Calculated properties

Q: What does PBEsol on rescaled r2SCAN geometries give for a self-supporting film (orientation (100), thickness 0.72 nm) of AlNi (space group Pm-3m, no. 221) (5 atomic layers, Al-terminated on both sides, ordered F adlayer of 6.1 atoms/nm² on the top surface, T = 300 K, transport along [010]) (remark: not checked against measurements)?
A: The width-normalized ballistic conductance is 7.41 G₀/nm, the ballistic conductance per unit cross-sectional area is 0.803 ×10¹⁵ S/m², the conductance per unit cross section relative to bulk in the ballistic limit is 0.807 and the (σ/τ)/(σ/τ)_bulk at equal constant τ is 0.873.

Q: What does GGA-PBEsol give for a self-supporting film (orientation (111), thickness 1.22 nm) of AlCo (space group Pm-3m, no. 221) (15 atomic layers thick, Al-terminated top and bottom, current in the [10-1] direction at 300 K) (remark: not checked against measurements)?
A: The ballistic Landauer conductance per unit width at μ − E_F = -0.2 eV is 9.86 G₀/nm, the ballistic Landauer conductance per unit width at μ − E_F = -0.1 eV is 9.82 G₀/nm, the ballistic Landauer conductance per unit width at μ − E_F = +0.1 eV is 7.53 G₀/nm and the ballistic Landauer conductance per unit width at μ − E_F = +0.2 eV is 7.16 G₀/nm.

Q: What does RPBE on rescaled r2SCAN geometries give for a free-standing 0.6 nm thick (001) film of PtSi (space group Pnma) (8 atomic layers, both faces Si-terminated and cut 0.66 Å above the next Pt layer, 300 K, current along [010]) (remark: not checked against measurements)?
A: The ballistic Landauer conductance per unit width at μ − E_F = -0.2 eV is 7.64 G₀/nm, the ballistic Landauer conductance per unit width at μ − E_F = -0.1 eV is 6.83 G₀/nm, the ballistic Landauer conductance per unit width at μ − E_F = +0.1 eV is 6.58 G₀/nm and the ballistic Landauer conductance per unit width at μ − E_F = +0.2 eV is 6.28 G₀/nm.

Q: What does PBEsol + non-self-consistent spin-orbit coupling on rescaled r2SCAN geometries give for a self-supporting film (orientation (0001), thickness 1.07 nm) of Ru (space group P63/mmc, no. 194) (5 atomic layers thick, [11-20] transport direction, T = 300 K) (remark: not checked against measurements)?
A: The width-normalized ballistic conductance is 24.5 G₀/nm, the ballistic conductance per unit cross-sectional area is 1.79 ×10¹⁵ S/m², the conductance per unit cross section relative to bulk in the ballistic limit is 1.23 and the (σ/τ)/(σ/τ)_bulk at equal constant τ is 1.02.

Task: estimate the RPBE on rescaled r2SCAN geometries result for a self-supporting film (orientation (111), thickness 3.07 nm) of CoSi2 (space group Fm-3m, no. 225) (atomic layers: 30, termination: Si on Co (both surfaces), as-cut outer layer spacing: 0.77 Å, adsorbate: N (ordered, top surface), coverage: 8.2 atoms/nm², temperature: 300 K, current direction: [10-1]) (remark: not checked against measurements).
Answer: width-normalized ballistic conductance 27.1 G₀/nm, ballistic conductance per unit cross-sectional area 0.676 ×10¹⁵ S/m², conductance per unit cross section relative to bulk in the ballistic limit 0.863, (σ/τ)/(σ/τ)_bulk at equal constant τ 0.659 and ballistic conductance normalized to the clean-film value in the same crystallographic direction 0.922

Q: What does PBEsol on rescaled r2SCAN geometries give for a free-standing 1.12 nm thick (111) film of RhAl (space group Pm-3m) (13 atomic layers, both faces Al-terminated, 300 K, current along [1-21]) (remark: not checked against measurements)?
A: The width-normalized ballistic conductance is 8.43 G₀/nm, the ballistic conductance per unit cross-sectional area is 0.586 ×10¹⁵ S/m², the conductance per unit cross section relative to bulk in the ballistic limit is 1.34 and the (σ/τ)/(σ/τ)_bulk at equal constant τ is 0.933.

Task: estimate the RPBE on rescaled r2SCAN geometries result for a free-standing 1.82 nm thick (111) film of Mo (space group Im-3m) (20 atomic layers, 300 K, current along [10-1]) (remark: not checked against measurements).
Answer: ballistic Landauer conductance per unit width at μ − E_F = -0.2 eV 12.8 G₀/nm, ballistic Landauer conductance per unit width at μ − E_F = -0.1 eV 10.1 G₀/nm, ballistic Landauer conductance per unit width at μ − E_F = +0.1 eV 9.89 G₀/nm and ballistic Landauer conductance per unit width at μ − E_F = +0.2 eV 11.8 G₀/nm

Q: What does PBEsol + non-self-consistent spin-orbit coupling on rescaled r2SCAN geometries give for a free-standing 0.55 nm thick (100) film of IrSi (space group Pnma) (6 atomic layers, both faces Si-terminated and cut 1.00 Å above the next Ir layer, 300 K, current along [001]) (remark: not checked against measurements)?
A: The width-normalized ballistic conductance is 3.37 G₀/nm, the ballistic conductance per unit cross-sectional area is 0.472 ×10¹⁵ S/m², the conductance per unit cross section relative to bulk in the ballistic limit is 1.51 and the (σ/τ)/(σ/τ)_bulk at equal constant τ is 1.54.

Q: What does r²SCAN give for a self-supporting film (orientation (111), thickness 0.89 nm) of Ir (space group Fm-3m, no. 225) (4 atomic layers thick, [1-21] transport direction, T = 300 K) (remark: not checked against measurements)?
A: The width-normalized ballistic conductance is 18.7 G₀/nm, the ballistic conductance per unit cross-sectional area is 1.63 ×10¹⁵ S/m², the conductance per unit cross section relative to bulk in the ballistic limit is 0.821 and the (σ/τ)/(σ/τ)_bulk at equal constant τ is 0.660.

Q: What does RPBE on rescaled PBEsol geometries give for a self-supporting film (orientation (100), thickness 1.76 nm) of Pt (space group Fm-3m, no. 225) (9 atomic layers thick, [001] transport direction, T = 300 K) (remark: not checked against measurements)?
A: The width-normalized ballistic conductance is 36.7 G₀/nm, the ballistic conductance per unit cross-sectional area is 1.58 ×10¹⁵ S/m², the conductance per unit cross section relative to bulk in the ballistic limit is 0.769 and the (σ/τ)/(σ/τ)_bulk at equal constant τ is 0.579.

Task: estimate the r²SCAN result for a self-supporting film (orientation (110), thickness 1.88 nm) of Nb (space group Im-3m, no. 229) (8 atomic layers thick, [1-1-1] transport direction, T = 300 K) (remark: not checked against measurements).
Answer: width-normalized ballistic conductance 33.9 G₀/nm, ballistic conductance per unit cross-sectional area 1.40 ×10¹⁵ S/m², conductance per unit cross section relative to bulk in the ballistic limit 0.756 and (σ/τ)/(σ/τ)_bulk at equal constant τ 0.626

Q: What does RPBE on rescaled r2SCAN geometries give for a free-standing 0.67 nm thick (110) film of Rh (space group Fm-3m) (5 atomic layers, with 9.8 F atoms/nm² adsorbed in an ordered layer on the top face, 300 K, current along [1-10]) (remark: not checked against measurements; functionals differ widely on its moments)?
A: The width-normalized ballistic conductance is 14.1 G₀/nm, the ballistic conductance per unit cross-sectional area is 1.60 ×10¹⁵ S/m², the conductance per unit cross section relative to bulk in the ballistic limit is 0.710, the (σ/τ)/(σ/τ)_bulk at equal constant τ is 0.429 and the ballistic conductance normalized to the clean-film value in the same crystallographic direction is 0.942.

Q: What does RPBE on rescaled r2SCAN geometries give for a self-supporting film (orientation (111), thickness 1.86 nm) of Cu (space group Fm-3m, no. 225) (9-atomic-layer slab, ordered H adsorption on the top side at a coverage of 9 × 10¹⁴ atoms/cm², conduction along [1-21] at 300 K) (remark: not checked against measurements)?
A: The ballistic Landauer conductance per unit width at μ − E_F = -0.2 eV is 22.0 G₀/nm, the ballistic Landauer conductance per unit width at μ − E_F = -0.1 eV is 21.5 G₀/nm, the ballistic Landauer conductance per unit width at μ − E_F = +0.1 eV is 20.0 G₀/nm and the ballistic Landauer conductance per unit width at μ − E_F = +0.2 eV is 20.3 G₀/nm.

Q: What does RPBE on rescaled r2SCAN geometries give for a self-supporting film (orientation (110), thickness 1.9 nm) of AlRu (space group Pm-3m, no. 221) (9-atomic-layer slab, ordered F adsorption on the top side at a coverage of 7.9 × 10¹⁴ atoms/cm², conduction along [1-10] at 300 K) (remark: not checked against measurements)?
A: The width-normalized ballistic conductance is 20.2 G₀/nm, the ballistic conductance per unit cross-sectional area is 0.814 ×10¹⁵ S/m², the conductance per unit cross section relative to bulk in the ballistic limit is 0.613 and the (σ/τ)/(σ/τ)_bulk at equal constant τ is 0.451.

Task: estimate the RPBE on rescaled r2SCAN geometries result for a self-supporting film (orientation (111), thickness 0.62 nm) of NiSi2 (space group Fm-3m, no. 225) (atomic layers: 6, termination: Si on Ni (both surfaces), as-cut outer layer spacing: 0.78 Å, adsorbate: Cl (ordered, top surface), coverage: 8 atoms/nm², temperature: 300 K, current direction: [10-1]) (remark: not checked against measurements).
Answer: ballistic Landauer conductance per unit width at μ − E_F = -0.2 eV 6.52 G₀/nm, ballistic Landauer conductance per unit width at μ − E_F = -0.1 eV 6.96 G₀/nm, ballistic Landauer conductance per unit width at μ − E_F = +0.1 eV 3.69 G₀/nm and ballistic Landauer conductance per unit width at μ − E_F = +0.2 eV 3.42 G₀/nm

Q: What does RPBE on rescaled r2SCAN geometries give for a self-supporting film (orientation (110), thickness 0.41 nm) of RuSi (space group Pm-3m, no. 221) (2 atomic layers thick, [1-10] transport direction, T = 300 K) (remark: not checked against measurements)?
A: The ballistic Landauer conductance per unit width at μ − E_F = -0.2 eV is 6.05 G₀/nm, the ballistic Landauer conductance per unit width at μ − E_F = -0.1 eV is 5.45 G₀/nm, the ballistic Landauer conductance per unit width at μ − E_F = +0.1 eV is 5.22 G₀/nm and the ballistic Landauer conductance per unit width at μ − E_F = +0.2 eV is 5.49 G₀/nm.

Q: What does PBEsol on rescaled r2SCAN geometries give for a self-supporting film (orientation (001), thickness 1.17 nm) of MoSi2 (space group I4/mmm, no. 139) (atomic layers: 9, termination: Si on Mo (both surfaces), as-cut outer layer spacing: 1.29 Å, adsorbate: F (ordered, top surface), coverage: 9.7 atoms/nm², temperature: 300 K, current direction: [110]) (remark: not checked against measurements)?
A: The width-normalized ballistic conductance is 5.64 G₀/nm, the ballistic conductance per unit cross-sectional area is 0.374 ×10¹⁵ S/m², the conductance per unit cross section relative to bulk in the ballistic limit is 3.07, the (σ/τ)/(σ/τ)_bulk at equal constant τ is 2.26 and the ballistic conductance normalized to the clean-film value in the same crystallographic direction is 1.44.

Task: estimate the r2SCAN on rescaled PBEsol geometries result for a free-standing 0.99 nm thick (0001) film of Co (space group P63/mmc) (5 atomic layers, 300 K, current along [1-100]) (remark: not checked against measurements; a lower magnetic state may have been missed).
Answer: width-normalized ballistic conductance 14.8 G₀/nm, ballistic conductance per unit cross-sectional area 1.15 ×10¹⁵ S/m², conductance per unit cross section relative to bulk in the ballistic limit 1.12, (σ/τ)/(σ/τ)_bulk at equal constant τ 1.16 and ratio of majority-spin to total ballistic conductance 46 %

Task: estimate the RPBE on rescaled r2SCAN geometries result for a free-standing 3.02 nm thick (0001) film of MoP (space group P-6m2) (19 atomic layers, both faces P-terminated, 300 K, current along [11-20]) (remark: not checked against measurements).
Answer: ballistic Landauer conductance per unit width at μ − E_F = -0.2 eV 20.1 G₀/nm, ballistic Landauer conductance per unit width at μ − E_F = -0.1 eV 20.2 G₀/nm, ballistic Landauer conductance per unit width at μ − E_F = +0.1 eV 23.3 G₀/nm and ballistic Landauer conductance per unit width at μ − E_F = +0.2 eV 21.9 G₀/nm

Task: estimate the RPBE on rescaled r2SCAN geometries result for a self-supporting film (orientation (100), thickness 0.77 nm) of NiSi (space group Pnma, no. 62) (atomic layers: 12, termination: Si on Ni (both surfaces), as-cut outer layer spacing: 0.87 Å, adsorbate: N (ordered, top surface), coverage: 5.4 atoms/nm², temperature: 300 K, current direction: [010]) (remark: not checked against measurements; partly reconstructed from the ideal cut).
Answer: width-normalized ballistic conductance 5.74 G₀/nm, ballistic conductance per unit cross-sectional area 0.570 ×10¹⁵ S/m², conductance per unit cross section relative to bulk in the ballistic limit 1.01, (σ/τ)/(σ/τ)_bulk at equal constant τ 0.694 and ballistic conductance normalized to the clean-film value in the same crystallographic direction 0.911

Task: estimate the PBEsol + non-self-consistent spin-orbit coupling on rescaled r2SCAN geometries result for a free-standing 1.72 nm thick (110) film of PtAl (space group P213) (30 atomic layers, both faces Al-terminated and cut 0.65 Å above the next Al/Pt layer, 300 K, current along [1-10]) (remark: not checked against measurements).
Answer: ballistic Landauer conductance per unit width at μ − E_F = -0.2 eV 6.56 G₀/nm, ballistic Landauer conductance per unit width at μ − E_F = -0.1 eV 7.30 G₀/nm, ballistic Landauer conductance per unit width at μ − E_F = +0.1 eV 7.64 G₀/nm and ballistic Landauer conductance per unit width at μ − E_F = +0.2 eV 7.05 G₀/nm

Task: estimate the RPBE on rescaled r2SCAN geometries result for a self-supporting film (orientation (0001), thickness 0.84 nm) of VSi2 (space group P6222, no. 180) (4 atomic layers thick, [11-20] transport direction, T = 300 K) (remark: not checked against measurements).
Answer: ballistic Landauer conductance per unit width at μ − E_F = -0.2 eV 4.29 G₀/nm, ballistic Landauer conductance per unit width at μ − E_F = -0.1 eV 3.64 G₀/nm, ballistic Landauer conductance per unit width at μ − E_F = +0.1 eV 4.66 G₀/nm and ballistic Landauer conductance per unit width at μ − E_F = +0.2 eV 4.69 G₀/nm

Q: What does PBEsol on rescaled r2SCAN geometries give for a self-supporting film (orientation (111), thickness 0.95 nm) of Ag (space group Fm-3m, no. 225) (4 atomic layers thick, [10-1] transport direction, T = 300 K) (remark: not checked against measurements)?
A: The width-normalized ballistic conductance is 11.6 G₀/nm, the ballistic conductance per unit cross-sectional area is 0.959 ×10¹⁵ S/m², the conductance per unit cross section relative to bulk in the ballistic limit is 1.04 and the (σ/τ)/(σ/τ)_bulk at equal constant τ is 0.984.

Q: What does r²SCAN give for a self-supporting film (orientation (100), thickness 0.8 nm) of Al (space group Fm-3m, no. 225) (4 atomic layers thick, [011] transport direction, T = 300 K) (remark: not checked against measurements)?
A: The width-normalized ballistic conductance is 15.2 G₀/nm, the ballistic conductance per unit cross-sectional area is 1.48 ×10¹⁵ S/m², the conductance per unit cross section relative to bulk in the ballistic limit is 1.08 and the (σ/τ)/(σ/τ)_bulk at equal constant τ is 1.01.